Simulation summary

Compound; Space group; Theory; Average distance from Al to its 10 nearest neighbors [Å]
W2Al3Ge; Amm2, orthorhombic; r²SCAN; 2.740